Crystal & Symmetry & System & Theory & Density of states within about 0.4 eV of the Fermi level [states/eV per atom] \\
\hline
YRh$_{2}$Zn$_{3}$ & P6/mmm, #191 & Al$_\text{Zn}$ center, sublattice concentration 1/18 & r²SCAN+SOC & 0.571 \\
Ta$_{8}$W & I4/mmm, #139 & N$_\text{i}^{0}$ center, periodic cell with 27 atoms & BLYP & 1.032 \\